Calculated properties

clean CoSi2(111) surface with Si–Co–Si trilayer termination, P atom (bonded to 3 Si and Co of the surface) of reacted PCl3 (split into P (on Co and Si), 2 × Cl (on Si) and Cl (on Co and Si)), surface coverage 0.91 nm⁻² by r2SCAN on r2SCAN+rVV10 geometries (remark: other products may be lower) → net Bader charge of the phosphorus atom in the ground state -1.06 e, Bader charge on core-ionised P, counting the hole's positive charge -1.17 e, increase in the adsorbate's Bader electron population with the core hole (an overestimate of the charge transfer) 1.10